Computed values

- SrPd2Si2, (100) film, about 8 Å thick, with Zn for the outermost Pd: HSE06 work function 3.79 eV
- NbZnGa(100) (P4/nmm, no. 129), 3.7 Å film: GGA-PBEsol work function 4.27 eV